crystal; symmetry; theory; enthalpy of formation [eV/atom]
MgZn3S2Se2; P3m1; PET-OMAD-S (machine-learned potential); -0.85